tetragonal Y₂Pt₅Cu₂Ga [#127] by r2SCAN → color coordinate L* 81, a* coordinate in CIELAB color space -1, b* (CIELAB color) 4, chroma (C*_ab) 4